Computed values

* thermal ALD of CoSi2 on Si-terminated CoSi2(111) from Co(tmeda)Cl2, then Si3H8, doses: 10 Pa for 2 s then 100 Pa for 10 s, with 5 s purges, tmeda: tetramethylethylenediamine: a mean-field microkinetic model on RPBE//rev-vdW-DF2 (worse than guessing on published processes) (remark: this model missed its lab check; growth from the precursor alone may be false; the precursor already loosens a ligand as it lands; the model has no sink for the precursor's carbon, so any that stays limits growth; some by-products' volatility is assumed; saturation is unsure, as dense layers rebuild the surface; no growth of CoSi2; that may be false, as this functional puts deposition too far uphill) net Co growth per cycle (100 °C) 0.00 atoms/nm², net Si growth per cycle (100 °C) 0.00 atoms/nm², net Co growth per cycle (200 °C) 0.00 atoms/nm², net Si growth per cycle (200 °C) 0.00 atoms/nm², net Co growth per cycle (300 °C) 0.00 atoms/nm², net Si growth per cycle (300 °C) 0.00 atoms/nm²
* thermal ALD cycle Co(CH2CHCH2)(CO)3 → purge → SiCl4 → purge → H2 → purge for CoSi on the Co/Si-terminated (100) surface of CoSi, doses: 10 Pa for 2 s then 100 Pa for 10 s then 100 Pa for 10 s, with 5 s purges: a mean-field microkinetic model on optB88-vdW//rev-vdW-DF2 (worse than guessing on published processes) (remark: this model missed its lab check; growth from the precursor alone may be false; the model has no sink for the precursor's carbon, so any that stays limits growth; unlimited, CVD-like growth from an endless supply of gas, off the film's composition, with solid C favoured) net Co growth per cycle (300 °C) 30 atoms/nm², net Si growth per cycle (300 °C) 1.8 atoms/nm², net Co growth per cycle (400 °C) 740 atoms/nm², net Si growth per cycle (400 °C) 1.8 atoms/nm²
* Co deposition on an Co(0001) substrate by thermal ALD with sequential exposures to Co(CO)3(NO) and then H2, doses: 10 Pa for 2 s then 100 Pa for 10 s, with 5 s purges: a mean-field microkinetic model on optB88-vdW//rev-vdW-DF2 (worse than guessing on published processes) (remark: this model missed its lab check; the model has no sink for the precursor's carbon, so any that stays limits growth; no growth of Co; that may be false, as this functional puts deposition too far uphill) net Co growth per cycle (100 °C) 0.00 atoms/nm²